* InGa<sub>3</sub>P<sub>4</sub> [P3m1]: GFN1-xTB (tight binding) average volume per atom 23.2 Å3/atom
* K<sub>2</sub>RuClBr<sub>5</sub> [I4mm]: DFT (PBEsol) mass per unit volume 3.970 g/cm3, average distance from each atom to its closest neighbor 2.677 Å, cell parameter a 7.170 Å, unit-cell parameter c 9.994 Å, average K-site bond length (12 nearest neighbors) 3.569 Å